- gas-phase silylation ScCp3 + SiH4 → Sc(SiH3)Cp2 + CpH: ωB97X-D3(BJ) length of the reacting Sc–C bond in the first reactant 2.51 Å, Mayer's bond order for the reacting scandium-carbon bond in the first-listed reactant 1.66, atomic charge of Sc in the first reactant from Hirshfeld population analysis 0.43 e, separation between the H and Si atoms of the second reactant's reacting bond 1.48 Å, Mayer bond order of the reacting H-Si bond in the second reactant 0.96
- gas-phase dissociation AlMe2(iPr)⁺ → AlMe2 + iPr⁺: ωB97M-V//ωB97X-D3(BJ) (remark: not checked against measurements) 0 K dissociation energy 2.48 eV
- hydroxylated HfO2 (monoclinic) (001), 7.6 bridging OH/nm^2, reaction O-H* + TaCl5 → O-TaCl4* + HCl (first ligand exchange), 1.06 nm² simulation cell: transition-state theory on ωB97M-V//r2SCAN+rVV10 (remark: r2SCAN+rVV10 missed its lab check on barriers; a lower path may exist) log10 of the rate constant in s⁻¹ from the adsorbed state at 100 °C 3.0, log10 of the rate constant in s⁻¹ from the adsorbed state at 200 °C 5.0, log10 of the rate constant in s⁻¹ from the adsorbed state at 300 °C 6.4, log10 of the rate constant in s⁻¹ from the adsorbed state at 400 °C 7.3
- Ge dangling bond with two Ge and one O back bonds near the Ge(001)/GeO2 interface, 0.9 Å into the Ge from interface 1, total charge 0, reaction: Ge-H + HF → Ge-F + H2: r2SCAN+rVV10 (remark: one path at one site in one model; not checked against measurements) energy of the initial state with respect to a lone neutral passivated site and a free HF molecule -0.36 eV, relative energy of the transition structure (zero: neutral passivated defect alone + gaseous HF) 1.19 eV, energy of the reaction end point, taking the isolated charge-neutral passivated site plus HF(g) as zero -0.45 eV, energy of the separated products relative to the separated reactants -0.45 eV
- formation of AlH* and N(CH3)3* from AlH(N(CH3)3)* on the (111)-oriented Ir surface: harmonic transition-state theory on r2SCAN+rVV10//rev-vdW-DF2 (remark: the same calculation in rev-vdW-DF2 missed its lab check on barriers; the barrier may be far too high, as the path may not begin at the reactant's lowest pose) lg(k_rev/s⁻¹) at 300 °C, site-normalised, unit coverages 4.5
- gas-phase reaction Hf(MeCp)2Me(OMe) + H2O → Hf(MeCp)2Me(OH) + MeOH: CCSD(T)//PBE0-D3(BJ) (remark: not checked against measurements) ΔH_298K for the reaction 13.4 kJ/mol
- Pd/Si-terminated Fe2P-type Pd2Si(0001) with one adsorbed Cl atom per cell, cut with its top layer 1.75 Å above the next (Pd/Si) layer, termination variant 1, 145 Å² surface cell: r²SCAN d(Pd–Cl), mean over bonds between added atoms and substrate 2.60 Å
- bare Cu(111), reaction MoCp2H2 → C10H11Mo* + H* (by C-H scission; MoCp2H2 = bis(cyclopentadienyl)dihydridomolybdenum), 0.88 nm² cell: optB88-vdW//r2SCAN+rVV10 (remark: not checked against measurements) energy of the adsorbed products relative to the separated reactants -1.09 eV
- single Cu adatom on Mo(110)-(2×1)-O with 0.5 ML of O in threefold hollow sites: transition-state theory on RPBE with r2SCAN+rVV10's prefactor (remark: the same calculation in r2SCAN+rVV10 missed its lab check on barriers) per-path rate constant for hopping in the direction with the second-lowest barrier at 25 °C 2.3e-10 s⁻¹, per-path rate constant for hopping in the direction with the second-lowest barrier at 100 °C 5.4e-06 s⁻¹, per-path rate constant for hopping in the direction with the second-lowest barrier at 250 °C 0.52 s⁻¹, per-path rate constant for hopping in the direction with the second-lowest barrier at 400 °C 300 s⁻¹
- V_O–2H complex near the a-SiO2/a-InGaZnO4 interface in model 2, z = 1.7 Å into amorphous SiO2, with z = 0 at interface 1: r²SCAN (remark: one site in one model; not checked against measurements) −ΔE for the capture of 2 free H atoms, with q = 0 before and after capture 6.47 eV, total binding energy with respect to 2 isolated H atoms (positive = stable), Fermi level at the a-InGaZnO4 conduction band edge 6.47 eV
- α-cristobalite SiO2(101) with 4.9 single silanols per nm², etch step (*O)3Si(SH) + HF(g) → (*O)3SiF + H2S(g) (HF replacing SH), 1.63 nm² cell: HSE06-D3(BJ)//r2SCAN+rVV10 with a ωB97M-V cluster correction (remark: not checked against measurements) energy of adsorption before reaction (negative = favourable) -0.45 eV, ΔE (separated reactants → separated products) -0.69 eV, ΔE (separated reactants → adsorbed products) -0.99 eV, desorption energy E_des of the volatile product 0.29 eV
- near-interface N dangling bond with mixed back bonds (two Si, one Ga) for Si3N4 on polar-oriented GaN, 1.3 Å into the amorphous Si3N4 from interface 1, the Ga face, (0001), of GaN against Si3N4, total charge 0, reaction: N• + H2 → N-H + H: HISS (remark: one path at one site in one model; the start was held apart, and is no minimum; the H2 is bound to the site; the released atom ends up bonded, not free; not checked against measurements) ΔE = E_final − E_initial -0.68 eV
- clean (10-10) surface of wurtzite ZnO, C atom (in C2H6N; bonded to 3 H and N; C-N 1.42 Å) of the adsorbed product of the step Hf(NMe2)4 → Hf(NMe2)3* + NMe2*, surface coverage 0.75 nm⁻²: r2SCAN ΔSCF on r2SCAN+rVV10 geometries (remark: its lab check passed, but had no case like this; the product may have lower forms) E_B(C 1s) (adsorbate-free surface E_vac = 0, calibrated to one experimental line) 290.33 eV
- the aqueous reaction HOOCCOOH + Ta(O)(OH)2(OTa(O)(OH)2) → Ta(O)(OH)2(OC(O)(C(O)(OH))) + Ta(O)(OH)3, undissociated molecules at 1 mol/L in pure water, no explicit solvent: r2SCAN-D4/SMD//B3LYP-D4 (remark: checked against only a few measurements) Δ_rG(25 °C) 17.3 kJ/mol
- reaction Rh(MeCp)(chd)* + O* → Rh(chd)* + cyclo[C(CH3)(O)CHCHCHCH]* on Rh(111), chd: 1,3-cyclohexadiene: rev-vdW-DF2 (remark: this method puts whole depositions too far uphill) ΔE_r (each adsorbed species calculated separately) -1.17 eV
- H-covered Si0.5Ge0.5(001)-2×1, reaction H* + H* → H2(g) (recombinative desorption) at neighbouring atoms of two dimers in one row (Si-H and Si-H), 2.46 nm² cell: RPBE//r2SCAN+rVV10 (remark: r2SCAN+rVV10 missed its lab check on barriers; one random arrangement of the alloy) energy barrier 2.15 eV, backward barrier from the adsorbed products 0.01 eV, energetic span of the reaction path, desorption included (largest rise from any state to a later one) 2.15 eV